Compound & Symmetry & Case & Theory & Remark & Result \\
\hline
La$_4$Sb$_3$O$_4$ & C2 & neutral Sb vacancy (V$_{Sb}$) (8-fold site), simulation box of 33 atoms & BLYP & doubtful: the average over energy may be far from the value at the Fermi level itself, and can even change the other way & average DOS within approximately ±0.4 eV of the Fermi level 0.180 states/eV per atom \\
Sc$_4$PdGa$_3$ & Pmm2 & substitutional Nb impurity at the Sc site (Nb$_{Sc}$) (next to 7 Ga), on 1 of 16 sublattice sites & r²SCAN+SOC & - & average DOS within approximately ±0.4 eV of the Fermi level 0.703 states/eV per atom \\
CuAsF$_5$ & C2/c & isolated sheet, 1-layer-thick film & DFT-LDA & not the ground state; doubtful: it includes the strain energy of another functional's geometry & formation energy -1.83 eV/atom \\
wurtzite-stannite Cu2ZnGeS4 & Pmn21 & I substituting for S (site 1 of 3), 1 in 16 & r2SCAN meta-GGA & - & cell spin magnetic moment 1 μ_B; maximum atom-resolved spin moment 0.179 μ_B \\
Ag$_2$La$_4$HgSn & Pmmm & substitutional As impurity at the Sn site (As$_{Sn}$), on 1 of 4 sublattice sites & SevenNet-l3i5 (machine-learned potential) & - & ΔE$_{sub}$ -0.95 eV \\
AsSeCl & - & isolated sheet & TASK & - & calculated largest gap near E$_F$ 1.872 eV; calculated gap between the highest occupied and lowest unoccupied levels 1.872 eV \\
RuN$_2$ & Pnnm & substitutional Bi impurity at the Ru site (Bi$_{Ru}$), on 1 of 8 sublattice sites & PET-OMat-S (machine-learned potential) & - & ΔE$_{sub}$ 2.83 eV \\
LaRhIn & P-62m & (10-10) surface, 13.1 Å film & HSE06 hybrid DFT & - & calculated band gap 0.00 eV \\
cubic BaSnO$_3$ & - & substitutional Cu impurity at the Sn site (Cu$_{Sn}$), on 1 of 7 sublattice sites & GGA-PBEsol & - & ΔE$_{sub}$ 5.77 eV \\
Cs$_2$KRhCl$_6$(110) surface & Fm$\bar{3}$m & 14.9 Å thick film & SG4 & doubtful: it includes the strain energy of another functional's geometry & specific surface energy 0.17 J/m^2 \\
K$_2$HOBr(010) surface & P2$_1$/m & 4.2 Å thick film & HSE06 hybrid DFT & - & ionisation energy 6.08 eV \\
half-Heusler MgPdSb & F-43m & (110) surface, 19.9 Å film & DFT-LDA & - & average DOS within approximately ±0.2 eV of the Fermi level 0.443 states/eV per atom \\
Mn$_2$Co$_4$AlSi & C2/m & - & r2SCAN meta-GGA & - & average DOS within approximately ±0.4 eV of the Fermi level 0.415 states/eV per atom; spin polarization near the Fermi level 63.17 %; maximum atom-resolved spin moment 3.007 μ_B \\
NbNi$_7$ & P$\bar{6}$m2 & substitutional Au impurity at the Ni site (Au$_{Ni}$) (site 3 of 3), on 1 of 21 sublattice sites & r2SCAN meta-GGA & - & average DOS within approximately ±0.4 eV of the Fermi level 1.292 states/eV per atom \\
Cs$_2$IrFCl$_5$ & I4mm & - & r²SCAN+D3(BJ) & - & formation energy -1.67 eV/atom \\
Li4Sr4BiSb3 & I4mm & - & GGA-PBEsol & - & speed of sound (shear waves, polycrystal) 2.257 km s⁻¹; elastic Debye temperature θ$_D$ 246.8 K \\